Computed values

A gallium substitutional on indium in hexagonal indium mononitride (on 1 of 18 sublattice sites) was studied in PBEsol, where its substitution energy equals -0.92 eV.
Within SevenNet-l3i5 (machine-learned potential), Ge substituting for Al in AlIn3N4 in P-43m (1 in 4) is found to have a substitution energy of 2.32 eV.